formula & symmetry & case & method & remark & result \\
\hline
orthorhombic Ir2RuTi2SiO12 & Cmmm & - & r²SCAN+U & - & site magnetic moment (max.) 0.72 Bohr magnetons; net magnetization 0.00 T; absolute value of the spin polarization at EF 0.00 %; lowest energy among non-FM spin configurations, referenced to FM -34 meV per magnetic atom \\
tetragonal BiLa2S5 & I4/mmm & - & r²SCAN+rVV10 & the magnetic order is undecided & net magnetization 0.0 μB per atom \\
BaCu2Si2O7 & Pnma & - & a test of r²SCAN's magnetic order (no splitting calculated) & - & HSE06-calculated average altermagnetic (AM) splitting of opposite-spin bands 0.000 eV \\
orthorhombic SnPbSr4Ba2O2 & Cmmm & - & r²SCAN+rVV10 & - & modulus of elasticity in shear 35 GPa; Young's modulus of elasticity 84 GPa \\
monoclinic NiYBaO4 & P21/m & - & r²SCAN+U & - & formation energy -2.5 eV atom⁻¹ \\
rhombohedral CsMgB3F12 & R-3 & species: BF3 & r²SCAN & - & energy to give off solid BF3 0.35 eV per formula unit of BF₃; first-stage gravimetric BF3 release capacity 32.5 % \\
orthorhombic Fe2MgSr & Cmcm & - & r²SCAN & the magnetic order is undecided & site magnetic moment (max.) 3.11 Bohr magnetons; net magnetization 0.00 T; absolute value of the spin polarization at EF 0.00 %; lowest energy among non-FM spin configurations, referenced to FM 0.0 meV per magnetic atom \\
monoclinic SrGeO2 & P21/m & - & r²SCAN & - & ρ_calc 4.38 g/cm^3; E_hull (compound itself excluded from the hull) 122 meV atom⁻¹; cohesive energy 5.12 eV atom⁻¹ \\
monoclinic La2Ge2VN5 & Cc & spin polarisation off & r²SCAN & - & ρ_calc 5.78 g/cm^3; cohesive energy 5.37 eV atom⁻¹ \\
orthorhombic K6OSe2 & Cmce & - & r²SCAN & - & net magnetization 0.0 μB per atom \\
tetragonal BeCu3O4 & P42/mmc & - & HSE & - & calculated band gap 2.5 eV \\
Fe8Rh3Pd & Immm & - & r²SCAN & - & ρ_calc 9.20 g/cm^3; E_hull (compound itself excluded from the hull) 38 meV atom⁻¹; cohesive energy 4.95 eV atom⁻¹; total density of states (TDOS) at EF 0.55 per eV per atom \\
monoclinic Pd14FeTh5 & C2/m & - & r²SCAN & the magnetic order is undecided & net magnetization 0.1 μB per atom \\
KTa50Te10 & I4/m & - & r²SCAN & - & bulk elastic modulus 45 GPa \\
cubic Cd4Ru3FeSc8 & Pm-3m & - & r²SCAN & - & bulk elastic modulus 101 GPa \\
CuNiF8 & C2/m & - & r²SCAN & - & cell volume per atom 11 A^3/atom \\
hexagonal VNb4Se8 & P63/mmc & - & r²SCAN+rVV10 & the magnetic order is undecided & net magnetization 0.0 μB per atom \\
monoclinic Y3Gd2SrNaO5Cl6 & Cm & - & HSE & - & calculated minimum direct band gap 0.68 eV; ρ_calc 4.09 g/cm^3; E_hull (compound itself excluded from the hull) 69 meV atom⁻¹ \\
MnInGaAlO6 & Pna21 & - & r²SCAN & - & formation energy -2.3 eV atom⁻¹ \\
La3PtBi2Sb & R3m & - & r²SCAN+D4 & - & bulk elastic modulus 68 GPa \\
rhombohedral Rh3La2Ge & R-3m & - & GGA-PBEsol & - & ρ_calc 9.93 g/cm^3; E_hull (compound itself excluded from the hull) -25 meV atom⁻¹; total density of states (TDOS) at EF 0.51 per eV per atom \\
monoclinic VNb2Se9 & P21/m & (100) face & r²SCAN+rVV10 & - & surface energy per unit area 0.4 J m-2 \\
orthorhombic AuAsO3 & Pnna & - & HSE & - & calculated minimum direct band gap 1.70 eV; calculated band-gap energy (incl. SOC) 1.58 eV \\
orthorhombic NiZnSrO3 & Pmc21 & - & r²SCAN+U & - & ρ_calc 5.91 g/cm^3; E_hull (compound itself excluded from the hull) 49 meV atom⁻¹ \\
orthorhombic Ni2V4Y3 & Fddd & - & r²SCAN & - & cell volume per atom 18 A^3/atom \\
ZrTi2Si & P42/n & - & r²SCAN & - & site magnetic moment (max.) 0.43 Bohr magnetons; net magnetization 0.00 T; absolute value of the spin polarization at EF 0.00 %; lowest energy among non-FM spin configurations, referenced to FM -6 meV per magnetic atom \\
rhombohedral VTi3Mg4N8 & R-3m & (01-12) face & r²SCAN & - & surface energy per unit area 1.1 J m-2 \\
BiRh3S6 & P21/c & - & r²SCAN+rVV10 & - & E_hull (compound itself excluded from the hull) 40 meV atom⁻¹ \\
monoclinic Ga5CaSi3 & P21/m & - & PET-MAD, harmonic, on a structure that the potential relaxed and DFT didn't & - & wavenumber of the lowest-lying q = 0 optical phonon computed with an ML potential (negative for an unstable mode) 20 cm⁻¹; MLIP highest zone-center phonon frequency without the non-analytical correction 526 cm⁻¹; lowest vibrational wavenumber among modes that double the unit cell (machine-learned force field, negative when imaginary) 11 cm⁻¹; imaginary soft-mode frequency from an ML potential (most negative value, 0 if none) 0 cm⁻¹; MLIP maximum phonon frequency 526 cm⁻¹; ⟨ωph⟩ (ML potential) 200 cm⁻¹ \\
orthorhombic In2BaSe4 & Cccm & - & r²SCAN & - & formation energy -1.3 eV atom⁻¹ \\
orthorhombic W4TaC5 & Amm2 & - & r²SCAN & - & formation energy -0.2 eV atom⁻¹ \\
orthorhombic RuCu3O4 & Cmmm & - & r²SCAN & - & formation energy -0.7 eV atom⁻¹ \\